First-principles data

YC [C2/m]
functional: optB86b-vdW
formation energy: -0.34 eV/atom

fluorcaphite (SrCa4(PO4)3F)
functional: r²SCAN
formation energy: -3.25 eV/atom

NiAs-type PdTe
functional: r²SCAN
formation energy: -0.35 eV/atom
expt.: formation enthalpy = -0.2 eV/atom (298 K)

Ge2 Sb2 Se5 [P-3m1, trigonal]
functional: r2SCAN+D4
formation energy: -0.22 eV/atom

Rh3 Sr2 Zn1 [R-3m, rhombohedral]
functional: r²SCAN
formation energy: -0.36 eV/atom

B4 Nb1 Ti1 [Immm, orthorhombic]
functional: r²SCAN
formation energy: -0.95 eV/atom

Sb1 Sc3 Se2 [C2/c, monoclinic]
functional: PBEsol
formation energy: -1.44 eV/atom

Ce3 Cu4 Ge4 [Immm, orthorhombic]
functional: r²SCAN
formation energy: -0.61 eV/atom

TaSe4 [C2/c]
functional: r2SCAN+rVV10
formation energy: -0.57 eV/atom

B1 Ge2 Ir3 Sc3 [P-62m, hexagonal]
functional: r²SCAN
formation energy: -0.98 eV/atom

Fe5Ir7 [Cmmm]
functional: r²SCAN
formation energy: -0.06 eV/atom

Ag1 In2 La1 [I4/mmm, tetragonal]
functional: r²SCAN
formation energy: -0.48 eV/atom

Hf3Re2Au [P4/mmm]
functional: r²SCAN
formation energy: -0.48 eV/atom

Ba2 Si1 Te4 [P21/m, monoclinic]
functional: r²SCAN
formation energy: -1.29 eV/atom

O12 Te3 W1 [P-1, triclinic]
functional: r2SCAN+rVV10
formation energy: -1.35 eV/atom

Cu2 La1 Sn2 [P4/nmm, tetragonal]
functional: r²SCAN
formation energy: -0.50 eV/atom

Bi2 O5 Ti1 [Cmc21, orthorhombic]
functional: r²SCAN
formation energy: -2.07 eV/atom

Ta4Ga2C [P-3m1]
functional: r²SCAN
formation energy: -0.33 eV/atom

N4 Sc4 Zr1 [I4/m, tetragonal]
functional: r²SCAN
formation energy: -1.90 eV/atom

Be1 Li1 N1 [P21/c, monoclinic]
functional: r²SCAN
formation energy: -1.00 eV/atom

Ca4YSe5 [I4/mmm]
functional: r²SCAN
formation energy: -2.25 eV/atom

Se4 Te1 Zn5 [I-4m2, tetragonal]
functional: r2SCAN+rVV10
formation energy: -0.76 eV/atom

Ba4Tm6O13 [Iba2]
functional: r²SCAN
formation energy: -3.53 eV/atom

Co5Ni [C2/m]
functional: r²SCAN
formation energy: 0.01 eV/atom